Computed values

With r2SCAN+rVV10, we obtain for monoclinic C$_5$H$_5$ClCuN$_2$O$_3$ (No. 15) a computed electronic band gap of 1.63 eV.
With HSE06, we obtain for tavorite V(PO$_4$)F a computed electronic band gap of 2.85 eV.
Calculations on orthorhombic cobalt platinum sulfide (CoPt$_2$S$_4$) (No. 74) with HSE06 yield a computed electronic band gap of 0.00 eV.
With r2SCAN, we obtain for tetragonal UNSe (No. 129) a computed electronic band gap of 0.00 eV.
With HSE06, we obtain for rhombohedral rubidium neptunium fluoride (RbNpF$_6$) (No. 148) a computed electronic band gap of 3.52 eV.
With HSE06, we obtain for monoclinic Ba$_6$Sb$_2$PSe (No. 14) a computed electronic band gap of 0.00 eV.
With r2SCAN, we obtain for tetragonal yttrium silver sulfide (YAgS$_2$) (No. 113) a computed electronic band gap of 1.63 eV.
Calculations on Sc12Ir3Br16 (P-1) with r2SCAN+rVV10 yield a computed electronic band gap of 0.00 eV.
With r2SCAN+U, we obtain for RaLa2Fe2O7 (I4/mmm) a computed electronic band gap of 2.76 eV.
With r2SCAN, we obtain for orthorhombic BaAu$_2$Zn$_5$ intermetallic (No. 71) a computed electronic band gap of 0.00 eV.
With HSE06, we obtain for Ag6RhF12 (R-3) a computed electronic band gap of 0.17 eV.
With HSE06, we obtain for rhombohedral sodium promethium selenide (NaPmSe$_2$) (No. 166) (remark: 4f levels left out) a computed electronic band gap of 2.53 eV.
With GW (G₀W₀@r2SCAN), we obtain for cubic silver rhodium fluoride (Ag$_4$RhF$_7$) (No. 216) a computed electronic band gap of 2.51 eV.
Calculations on tetragonal MgHfZr intermetallic (No. 107) with r2SCAN yield a computed electronic band gap of 0.00 eV.
With HSE06, we obtain for K4TlNp3Se8 (R-3m) a computed electronic band gap of 0.00 eV.
Calculations on orthorhombic SrHgSiS$_4$ (No. 40) with HSE06 yield a computed electronic band gap of 2.94 eV.
Calculations on Ag5Br5F2 (C2/m) with HSE06 yield a computed electronic band gap of 0.00 eV.
Calculations on trigonal rubidium thallium lead fluoride (RbTlPbF$_6$) (No. 149) with HSE06 yield a computed electronic band gap of 4.65 eV.
Calculations on rhombohedral BaAl$_2$Sb$_2$O$_7$ (No. 155) with GW (G₀W₀@r2SCAN) yield a computed electronic band gap of 5.70 eV.
With r2SCAN, we obtain for orthorhombic cesium potassium fluoride (Cs$_2$KF$_3$) (No. 71) a computed electronic band gap of 6.24 eV.
Calculations on monoclinic cerium nitride (Ce$_6$N$_5$) (No. 12) with HSE06 yield a computed electronic band gap of 0.00 eV.
Calculations on hexagonal Zr$_6$CoZn$_2$ intermetallic (No. 189) with r2SCAN yield a computed electronic band gap of 0.00 eV.
Calculations on PbFCl-type HoSF with HSE06 (remark: 4f levels left out) yield a computed electronic band gap of 2.21 eV.
With r2SCAN, we obtain for rhombohedral CaPu(BO$_3$)$_2$ (No. 148) a computed electronic band gap of 1.28 eV.
With HSE06, we obtain for cubic cesium sodium uranium chloride (Cs$_2$NaUCl$_6$) (No. 225) a computed electronic band gap of 3.05 eV.
With r2SCAN, we obtain for Sr2Pd3CuAl4 (P-4m2) a computed electronic band gap of 0.00 eV.
Calculations on rhombohedral ZrNbZn$_{17}$ intermetallic (No. 160) with r2SCAN yield a computed electronic band gap of 0.00 eV.
Calculations on TiIn2RbI6 (P1) with HSE06 yield a computed electronic band gap of 1.70 eV.
Calculations on YbZn3O4 (Cmmm) with r2SCAN yield a computed electronic band gap of 0.00 eV.
With r2SCAN, we obtain for monoclinic CaCu(SeO$_3$)$_2$ (No. 15) a computed electronic band gap of 1.80 eV.
Calculations on trigonal yttrium gallium chloride (YGaCl) (No. 164) with HSE06 yield a computed electronic band gap of 0.00 eV.
With HSE06, we obtain for triclinic Ni$_7$Ir$_2$Cu$_2$ intermetallic (No. 2) a computed electronic band gap of 0.00 eV.